Within r2SCAN, Ni2Si3 (P63/mmc) (on the lattice of Pt2Si3) is found to have a density of states within about 0.2 eV of the Fermi level of 0.337 states/eV per atom.
Within DD-PBE0, Zn<sub>2</sub>MoO<sub>5</sub> (C2, #5) (under 6 GPa pressure) is found to have a calculated band gap of 3.5 eV.
Within WC, MnRuNiAl (F-43m, #216) is found to have a density of states within about 0.2 eV of the Fermi level of 0.659 states/eV per atom, a mean Fermi velocity of 1.580 10⁵ m/s, a spin polarisation near the Fermi level of 71.80 % and a largest spin moment on one atom of 3.050 μB.
Cu<sub>4</sub>Zn<sub>2</sub>Sn<sub>2</sub>Se<sub>7</sub>S (P1, #1) (under 4.5 GPa pressure) was studied in r2SCAN, where its volume equals 21 Å³ per atom.
Within r2SCAN, TiPt<sub>4</sub>Al (Cmmm, #65) is found to have a calculated band gap of 0.0 eV.
InAl5P4As2 (P3m1) was studied in PET-OMat-S (machine-learned potential) (remark: without LO-TO splitting), where its top optical phonon equals 447 cm⁻¹.
Ca<sub>2</sub>SnGeSe<sub>4</sub> (P2/m, #10) (-2.25% isotropic strain within the (001) plane) was studied in HSE06, where its calculated smallest direct gap equals 1.581 eV, its energy relative to the unstrained cell equals 7.426 meV/atom and its mean in-plane stress, positive in tension equals -2.084 GPa.
Cs<sub>2</sub>Ba<sub>2</sub>AsSb (P4mm, #99) (under 2 GPa pressure) was studied in r2SCAN, where its lattice constant a equals 5.581 Å, its lattice constant c equals 8.479 Å, its density equals 4.634 g/cm³, its mean distance to the nearest neighbour equals 3.362 Å, its shortest distance from Cs to its first shell of neighbours equals 3.519 Å and its longest distance from Cs to its first shell of neighbours equals 3.554 Å.
VMoP<sub>2</sub> (Pmc2<sub>1</sub>, #26) (superlattice with a 2 + 2 repeat) was studied in OFR2, where its density of states within about 0.4 eV of the Fermi level equals 0.517 states/eV per atom.
SnTe (Pnma, #62) (under 3 GPa pressure) was studied in rVV10, where its density of states within about 0.2 eV of the Fermi level equals 0.041 states/eV per atom.
Within HSEsol, BaAu<sub>2</sub>BAs (I4mm, #107) is found to have a volume of 23 Å³ per atom.
Within TM, KLiTlTaSe<sub>4</sub> (I222, #23) (remark: doubtful) is found to have a mean electron mass of 0.89 electron masses.